According to LDA, the (110) surface of RuNi4 in I4/m (4.0 Å film) has a density of states within about 0.2 eV of the Fermi level of 2.044 states/eV per atom.
At the TASK level, a sheet of TcCl3 in C2/m (3 layers) shows a density of states within about 0.2 eV of the Fermi level of 0.826 states/eV per atom.